Calculations on Mg3PbSe4 [Pm-3m] with r2SCAN (remark: doubtful: it includes the strain energy of another functional's geometry) yield a mixing enthalpy with respect to Fm3̄m PbSe and Fm3̄m MgSe of 123.1 meV per atom.